Computed values

LiO8Ta3 [C2/c], O interstitial by r²SCAN with HSE06 band edges -> ZPL position for electron capture by a center of charge +1 3.18 eV, reorganisation energy λ for electron capture by a centre of charge +1 1.42 eV, peak emission energy Eem for electron capture at charge +1 (if radiative) 1.76 eV, full width at half maximum of the emission band at room temperature for electron capture at charge +1 0.79 eV
CdMg2Se3 [Cc], substitutional Al impurity at the Mg site, Wyckoff site 4a, x = 0, y = 0.08, z = 0 by DFT-HSE06 -> E(+1/0) - E_VBM 2.84 eV, donor ionization energy (+1/0) 0.05 eV
MgCd2S3 [Cmc21], (110) surface, ending in MgCdS2 over Cd2S2 by DFT-r2SCAN -> calculated surface bandgap Eg 2.41 eV
(110)-oriented ordered CuInSe0.5S1.5 surface [C2], top layer Se, then In, from the bulk band edges by DFT-HSE06 -> VBM depth below vacuum 5.6 eV
PbxNi1−xS (x = 0.938) [Fm-3m], random-alloy phase by r²SCAN+rVV10 -> ΔE_mix 35.4 meV per atom, ΔH_mix/[x(1 − x)] 1.208 eV per shared site, total spin moment per atom 0.00 μ_B/atom, D_calc 7.41 g/cm^3, (V − V_Vegard)/V_Vegard 1.9 %
AlF3 [P4/nmm], Cl on F's site, site 8j at 0.12 0.12 0.09 by r²SCAN with HSE06 band edges -> full width at half maximum of the emission band at room temperature for electron capture at charge +1 0.83 eV
VMnAs [P4/nmm] by DFT-r2SCAN -> closest Mn–As contact distance 2.52 Å, closest V–As contact distance 2.55 Å
(110)-oriented pyrite-type MgTe2 surface [Pa-3], top layer MgTe2 (out of Mg2Te2), then Te, from the bulk band edges by r²SCAN+rVV10 -> VBM depth below vacuum 5.3 eV
MgZnSeS [R3m], Sm on Zn's site by r²SCAN with HSE06 band edges (remark: further charges may be stable; 4f levels left out) -> E(+1/-1) - E_VBM 2.93 eV, E_CBM - E(+1/-1) 0.09 eV
Cl2Sr, Frenkel defect on the Cl sublattice, fluorite-type by RPA+ on HSE06's orbitals -> formation energy for well-separated, fully charged defects 2.11 eV
Os4Al13 [C2/m], (001) surface, ending in Al over Al and Al by DFT-r2SCAN -> work function Φ 4.0 eV
(10-10)-oriented FeO6PtSb surface [P-31c], top layer PtO2 (out of PtSbO4), then SbO2 (out of PtSbO4) and Fe2O4 by r²SCAN+U -> unoccupied surface-state depth (Ec − Ess) 1.05 eV, directionally averaged tensile surface stress -1.0 N/m